Task: estimate the ωB97X-D3(BJ) result for the transition state of the gas-phase silylation Mo((CH3)3CN)2Cl2 + Si2H6 → Mo((CH3)3CN)2(SiH3)Cl + SiH3Cl (on the singlet surface).
Answer: Mayer bond order of the longer additional N-Si bond between the two reactants 0.14 and sum of Hirshfeld atomic charges Σq over the fragment from reactant 1 0.02 e